According to HSE, a thin (110)-oriented layer of Ti$_4$IrCu (thickness ≈ 8 Å, Au substituted for the outermost Cu) has an electronic DOS in a window of about ±0.2 eV centered on the Fermi energy of 0.472 states/eV per atom, a spin polarisation near the Fermi level of -5.80 % and a maximum local spin moment of 1.006 μ_B.
At the HSE level, the TiNbAu(100) surface (P4/nmm) (thickness t = 8.3 Å) shows an electronic DOS in a window of about ±0.2 eV centered on the Fermi energy of 0.594 states/eV per atom.
According to vdW-DF-cx, the MgHf$_2$Ni$_2$(100) surface (P4/mbm) (thickness t = 3.6 Å) has an electronic DOS in a window of about ±0.2 eV centered on the Fermi energy of 0.897 states/eV per atom.
At the HISS level, the (010) surface of FeCo5Al6 (Cmmm) (18.0 Å film) shows an electronic DOS in a window of about ±0.2 eV centered on the Fermi energy of 0.169 states/eV per atom.
According to r²SCAN, a thin (001)-oriented layer of Pd$_2$Te (thickness ≈ 12 Å, Pt substituted for the outermost Pd) has an electronic DOS in a window of about ±0.2 eV centered on the Fermi energy of 0.428 states/eV per atom.
According to GGA-PBEsol, CaYCu$_2$Ga$_4$ (Amm2) has an electronic DOS in a window of about ±0.2 eV centered on the Fermi energy of 0.291 states/eV per atom.
At the SOGGA level, the Ba$_3$Rh(110) surface (Cmcm) (thickness t = 12.2 Å) shows an electronic DOS in a window of about ±0.2 eV centered on the Fermi energy of 0.976 states/eV per atom.
At the HISS level, the AuCu$_5$Sn$_6$(11$\bar{2}$0) surface (P$\bar{3}$1m) (thickness t = 10.8 Å) shows an electronic DOS in a window of about ±0.2 eV centered on the Fermi energy of 0.321 states/eV per atom.
According to GGA-PBEsol, the TaAuAl(100) surface (P4/nmm) (thickness t = 8.5 Å) has an electronic DOS in a window of about ±0.2 eV centered on the Fermi energy of 0.589 states/eV per atom.
According to HSE12s, the Pt$_2$SnBi(11$\bar{2}$0) surface (P$\bar{6}$m2) (thickness t = 4.2 Å) (remark: doubtful) has an electronic DOS in a window of about ±0.2 eV centered on the Fermi energy of 0.264 states/eV per atom.
According to HSE, the CoNi$_3$Cu$_2$(100) surface (Pmn2$_1$) (thickness t = 6.2 Å) has an electronic DOS in a window of about ±0.2 eV centered on the Fermi energy of 0.226 states/eV per atom, a spin polarisation near the Fermi level of 6.57 % and a maximum local spin moment of 2.107 μ_B.
According to GGA-PBEsol, a thin (001)-oriented layer of calcium iridate (thickness ≈ 10 Å, S substituted for the outermost O) has an electronic DOS in a window of about ±0.2 eV centered on the Fermi energy of 0.606 states/eV per atom, a spin polarisation near the Fermi level of -0.17 % and a maximum local spin moment of 0.334 μ_B.
According to r²SCAN, the AuSn$_4$Sb$_2$(100) surface (C2/m) (thickness t = 11.9 Å) (remark: doubtful) has an electronic DOS in a window of about ±0.2 eV centered on the Fermi energy of 0.392 states/eV per atom.
At the r²SCAN level, the V$_4$SiSe$_8$(001) surface (F$\bar{4}$3m) (thickness t = 10.0 Å) shows an electronic DOS in a window of about ±0.2 eV centered on the Fermi energy of 0.161 states/eV per atom, a spin polarisation near the Fermi level of 77.78 % and a maximum local spin moment of 2.045 μ_B.
At the BEEF-vdW level, AgCu2 (I4/mmm) shows an electronic DOS in a window of about ±0.2 eV centered on the Fermi energy of 0.279 states/eV per atom and a ⟨v$_F$⟩ of 10.60 10⁵ m/s.
At the HSE12s level, the Ba$_5$Zn$_4$Ga(110) surface (P4/mmm) (thickness t = 11.3 Å) shows an electronic DOS in a window of about ±0.2 eV centered on the Fermi energy of 0.760 states/eV per atom.